## RhPTe (No. 198)
r²SCAN results
mass-specific isochoric heat capacity at 298 K: 0.257 kJ/(kg K)

## SrTiN2 (P4/nmm), holes
HSE06+SOC results
Seebeck coefficient S at T = 600 K and doping concentration 1e+18 cm⁻³: 722 uV/K
Seebeck coefficient S at T = 600 K and doping concentration 1e+19 cm⁻³: 524 uV/K
Seebeck coefficient S at T = 600 K and doping concentration 1e+20 cm⁻³: 329 uV/K
Seebeck coefficient S at T = 600 K and doping concentration 1e+21 cm⁻³: 147 uV/K